Simulation summary

tetragonal BaSiN2 (I-42d, #122)
functional: HSE06
lattice parameter a: 5.516 Å
c-axis length: 7.532 Å
calculated density: 5.607 g cm⁻³
⟨d_NN⟩: 2.009 Å